First-principles data

Compound	Symmetry	Case	Functional	Remark	Result
substitutional F_O in a TiN(111)/o-Hf0.5Zr0.5O2/TiN(111) stack	-	orthorhombic Hf0.5Zr0.5O2 side of interface 2, 8.6 Å from the outer electrode plane, site with 2 Hf and 1 Zr nearest neighbors, sheet density 6.3×10¹³ cm⁻²	HSE	one site in one model; run without spin	number of Bader electrons that the electrode gains from the defect 0.12; length of the F atom's shortest bond, to Hf 2.15 Å; Bader charge of the F atom -0.83 e
reaction Ti(N(CH3)2)2(NH3)(Cp)* → Ti(N(CH3)2)2(NH2)(Cp)* + H* on N/Ti-terminated TiN(100)	-	-	r2SCAN+rVV10//rev-vdW-DF2	the same calculation in rev-vdW-DF2 missed its lab check; the barrier may be too low, as DFT didn't follow the whole path	activation barrier from the adsorbed reactant 0.90 eV
wurtzite GaN with 8.33% Ca and 8.33% Si on the cation sublattice	-	(0001) film, εxx = εyy = -2%, single SQS cell (Ga40Ca4Si4N48), single ferroelectric domain	r²SCAN	the same calculation in r2SCAN+rVV10 missed its lab check	piezoelectric constant d33,f of a clamped film (along its normal) 1.09 pm/V
the reaction Ir(CH2CHCH2)2* + H* → Ir(CH2CHCH2)* + CH3CHCH2* on Ir(211)	-	-	rev-vdW-DF2	-	Ir-C distance in the transition state (breaking bond) 2.32 Å; C-H distance in the transition state (forming bond) 1.45 Å; magnitude of the transition state's imaginary frequency (rigid slab) 695 cm-1; net Bader charge on the adsorbate in the transition state -0.04 e; zero-point correction to the forward barrier 0.02 eV
bare buckled-dimer Si(100)-p(2×2) + F (10.2 nm⁻²)	-	recoil ejection of F from the surface, outermost F atom with 1 F-Si bond to the surface, recoil along the outward surface normal, 1.18 nm² cell, 0 K	r2SCAN molecular dynamics	not checked against measurements	outward kinetic energy left to the F once it has escaped (estimated after a recoil of 6.874 eV) 0.20 eV; outward kinetic energy left to the F once it has escaped (estimated after a recoil of 8.321 eV) 1.92 eV
hcp Ru	P63/mmc	interstitial O, in the lowest form on its migration path	GGA-PBEsol	this method missed its lab check	relaxation volume 10.7 Å³
SiO2 (amorphous, dried, strained exposed Si, 1.4 free OH/nm²)	-	reaction MoOCl4 → MoOCl3* + Cl*, 1.45 nm² surface unit cell	rev-vdW-DF2//r2SCAN+rVV10	not checked against measurements; one patch of a glass that a learned potential made; the slab has a lower form	reaction energy (from the separated reactants to the adsorbed products) -2.61 eV
reaction CN* → C* + N* on N-terminated ε-TaN(10-11)	-	-	harmonic transition-state theory on rev-vdW-DF2	this method missed its lab check on barriers	log10 of the forward rate constant in s⁻¹ (200 °C) -10.5; log10 of the forward rate constant in s⁻¹ (300 °C) -6.4; log10 of the forward rate constant in s⁻¹ (400 °C) -3.5; log10 of the backward rate constant in s⁻¹ (300 °C, per site at unit coverages) -5.1
low-density a-InGaZnO4 (ρ = 5.53 g/cm³)	-	O atom (bonded to 1 In and 3 Zn; 3.52 Å from the defect) at an O vacancy holding one H (charge +1; as H on metal; the missing O was bonded to 1 Ga and 2 Zn; nearest metals Zn at 2.1 Å, Ga at 2.2 Å, Zn at 2.5 Å, Zn at 3.3 Å and Ga at 3.8 Å)	LAK on r2SCAN geometries	such values missed their lab check; a learned potential made the glass; includes a lasting rearrangement of the glass	quadrupole coupling C_Q of ¹⁷O 1.52 MHz
diamond-cubic Ge	-	Br at a substitutional site, charge state +1	r2SCAN + T-matrix	not checked against measurements; rough, as its electronic state depends on the k-points; rough, as an atom is too loosely held to be harmonic	resonant phonon-scattering frequency 1.3 THz
Cl atom elimination from MoF3Cl2 upon gas-phase electron capture to leave the MoF3Cl⁻ anion	-	-	r2SCAN-D4//ωB97X-D3(BJ)	not checked against measurements	thermochemical threshold energy at 0 K 0.53 eV
rutile MgF2	P42/mnm	Zn on the Mg site	r2SCAN with HSE06 band edges	a charge may not be stable; the host's gap may be too narrow	transition level above valence band (0/-2) 9.23 eV; transition level below conduction band (0/-2) 0.24 eV
F replacing O in the TiN(111) / a-HfO2 / TiN(111) stack with 5.2 O atoms per nm² in excess	-	1.9 Å from the outermost atomic plane of the electrode at interface 1, coordinated by 1 Hf and 3 Ti, 8.6×10¹³ cm⁻²	LAK	one site in one model; the defect moves or rebonds away from this site; includes a wider rearrangement of the stack; another form of the defect shifts it differently; only its sign was checked against measurements	shift of the electron barrier (positive if the effective work function rises) 0.51 eV
a free-standing (010) film of 6 cation layers cut from monoclinic (P21/c) ZrO2	-	with 2 × (O added as a peroxide) on each face per 27 Å² cell	r2SCAN+rVV10	not checked against measurements	spacing between cation layers 1 and 2 (counted from the surface, mean of both faces) 2.375 Å; spacing between cation layers 2 and 3 (counted from the surface, mean of both faces) 2.661 Å; spacing between cation layers 3 and 4 (counted from the surface, mean of both faces) 2.602 Å
near-interface Si dangling bond (back bonds: 2 N, 1 O) in Si4O5N2 on Si(001)	-	4.1 Å into the amorphous Si4O5N2 from interface 1, total charge 0, reaction: Si-H + HF → Si-F + H2	HSE	one path at one site in one model; an end point may not be fully relaxed; more than one step, with one saddle converged; not checked against measurements	forward barrier 1.12 eV
Pd(111) slab with a single Sb-for-Pd substitution at 4.5 Å depth	-	-	r2SCAN+rVV10 on rescaled rev-vdW-DF2 geometries	the same calculation in rev-vdW-DF2 missed its lab check on pure metals	substitution energy (Sb taken from gaseous SbH3 minus 3/2 H2, Pd returned to solid Pd) -3.50 eV